Computed values

| formula | symmetry | theory | result |
|---|---|---|---|
| orthorhombic Gd₂S₂Te | Immm | r2SCAN | highest magnetic moment on any atom 6.97 μ_B; saturation magnetic polarisation J_s 0.00 T; min(E_non-FM) − E_FM -6 meV per magnetic atom |
| FrFeCoAs2 | P4/nmm | PBE | highest magnetic moment on any atom 1.74 μ_B; saturation magnetic polarisation J_s 0.00 T; spin polarization ratio at the Fermi energy (absolute value) 0.0 %; min(E_non-FM) − E_FM -40 meV per magnetic atom |